Computed values

GGA-PBEsol predicts that the V_Fe (q = 0) defect in YFePdSi2 [#119] (25-atom supercell, referenced to the pure elements) has a formation energy E_f of 1.2 eV. PET-OMat-S (machine-learned potential) gives the Ga_Sb (q = 0) defect (site 1 of 3) in In5GaSb6 [#1] (36-atom supercell, referenced to the pure elements) a formation energy E_f of 1.1 eV. r2SCAN+D3(BJ) predicts that a neutral Te-on-Pt antisite (next to 2 S and 4 Te) in Pt4S2Se3Te3 [P1] (24-atom cell, from the pure elements) has a formation energy E_f of 2.0 eV. GGA-PBEsol predicts that the V_Pd (q = 0) defect in CrPdAu2 [#123] (32-atom supercell, referenced to the pure elements) has a formation energy E_f of 1.6 eV. LDA gives the Si_Sn (q = 0) defect (site 4 of 6) in ordered Sn0.6Ge0.1Si0.3 [#1] (30-atom supercell, referenced to the pure elements) (remark: doubtful: it includes the strain energy of another functional's geometry) a formation energy E_f of 0.1 eV. LDA gives the As_S (q = 0) defect (site 1 of 2) in La4GeAsS2 [#10] (32-atom supercell, referenced to the pure elements) (remark: doubtful: it includes the strain energy of another functional's geometry) a formation energy E_f of 1.5 eV. HSE predicts that a neutral Ge vacancy in Hf2GeSb [R3m] (28-atom cell, from the pure elements) (remark: doubtful: it includes the strain energy of another functional's geometry) has a formation energy E_f of 3.0 eV. r²SCAN predicts that the V_Rh (q = 0) defect (site 3 of 3) in Sr8Rh5 [#221] (strontium-rich, 26 atoms/cell) has a formation energy E_f of 0.1 eV. rev-vdW-DF2 gives the V_P (q = 0) defect in ZrP2O6F2 [#147] (33-atom supercell, referenced to the pure elements) a formation energy E_f of 16.2 eV. SevenNet-0 (machine-learned potential) predicts that the V_Y (q = 0) defect in YB2C2 [#127] (40-atom supercell, referenced to the pure elements) has a formation energy E_f of 2.7 eV. PET-OMat-S (machine-learned potential) gives a neutral Bi interstitial in Y4Bi3 [I-43d] (28-atom cell, Y-rich) a formation energy E_f of 4.2 eV. GGA-PBEsol gives a neutral O vacancy (next to 1 Si and 2 Ti) in HfTi2SiO8 [P2] (24-atom cell, from the pure elements) a formation energy E_f of 5.9 eV. r2SCAN+D4 predicts that the Al_Ga (q = 0) defect in CuGa4AlO8 [#216] (28-atom supercell, referenced to the pure elements) has a formation energy E_f of -3.0 eV. rev-vdW-DF2 gives the Sc_Te (q = 0) defect in Sc10Ge3Te3 [#189] (32-atom supercell, referenced to the pure elements) (remark: doubtful: it includes the strain energy of another functional's geometry) a formation energy E_f of 3.1 eV. r²SCAN predicts that the V_Se (q = 0) defect in a sheet of InSbSeTe2 (35-atom supercell, referenced to the pure elements) (remark: doubtful) has a formation energy E_f of 1.7 eV. HSE gives the Sc_In (q = 0) defect in Sc4In2O [#139] (35-atom supercell, referenced to the pure elements) (remark: doubtful: it includes the strain energy of another functional's geometry) a formation energy E_f of 3.0 eV. PET-OMat-S (machine-learned potential) gives a neutral In vacancy in Ba5InSi2 [I4/mcm] (32-atom cell, from the pure elements) a formation energy E_f of 1.0 eV. SG4 gives the V_S (q = 0) defect (site 1 of 4) in ZrTaSn2S8 [#10] (24-atom supercell, referenced to the pure elements) (remark: doubtful: it includes the strain energy of another functional's geometry) a formation energy E_f of 1.7 eV. vdW-DF2 predicts that a neutral Nb interstitial in TaNbMo2P4 [P3m1] (48-atom cell, from the pure elements) (remark: doubtful: it includes the strain energy of another functional's geometry) has a formation energy E_f of 8.3 eV. HSE predicts that the Mg_i (q = 0) defect in SrMg6Zn4 [#187] (33-atom supercell, referenced to the pure elements) (remark: doubtful: it includes the strain energy of another functional's geometry) has a formation energy E_f of 2.0 eV. optB88-vdW predicts that the V_Pd (q = 0) defect (site 1 of 3) in La2Pd4Ge3Si [#115] (30-atom supercell, referenced to the pure elements) (remark: doubtful: it includes the strain energy of another functional's geometry) has a formation energy E_f of 1.5 eV. MEAM (force field) gives the V_Fe (q = 0) defect (12-fold site) in A15 iron [#223] (32-atom supercell, referenced to the pure elements) a formation energy E_f of 1.9 eV. SevenNet-0 (machine-learned potential) predicts that the Ga_Mn (q = 0) defect in Mg2MnGaN4 [#31] (32-atom supercell, referenced to the pure elements) has a formation energy E_f of 0.5 eV. HSE gives a neutral Sn-on-Ge antisite (next to 3 Ge and 1 Sn) in SnSiGe2 [Pm] (32-atom cell, from the pure elements) (remark: doubtful: it includes the strain energy of another functional's geometry) a formation energy E_f of 0.0 eV.